Calculated properties

1. Ni4Cu5 (I4/mmm): DFT (PBEsol) elastic stiffness constant C<sub>13</sub> 167.4 GPa, elastic stiffness constant C<sub>33</sub> 247.3 GPa, elastic stiffness constant C<sub>44</sub> 114.1 GPa, maximum local spin moment 0.123 μ_B, ν (Hill average) 0.330, polycrystalline P-wave velocity 5.595 km s⁻¹